Simulation summary

Calculations on a Cl atom (in C2H6ClSi; bonded to Si, and to Hf of the surface) of reacted SiMe2Cl2 (split into C2H6ClSi (on Hf and O) and Cl (on Hf)) on hydroxylated monoclinic HfO<sub>2</sub> (-111) facet with 2.3 terminal OH and 2.3 μ-OH groups per nm² (at a coverage of 0.76/nm²) with PBEsol ΔSCF on r²SCAN+rVV10 geometries (remark: not checked against measurements; other products may be lower) yield a core-level Cl 2p3/2 binding-energy shift (relative to Cl bonded to Si in gaseous SiMe2Cl2) of -1.05 eV.